Simulation summary

According to r²SCAN+rVV10//rev-vdW-DF2, the step from cyclo[C(CHC)CH(O)CHCHCH]* and O* (initial state) to cyclo[C(CHC)CH(O)CHCCH]* and OH* (final state) on the Rh(100) facet (remark: the same calculation in rev-vdW-DF2 missed its lab check) has an activation barrier from the separately adsorbed reactants of 1.49 eV. At the rev-vdW-DF2 level, CHCHCCHCCH* + O* -> CHCHCCHCC* + OH* on Ir (100) (remark: this method missed its lab check) shows an activation barrier from the separately adsorbed reactants of 1.14 eV.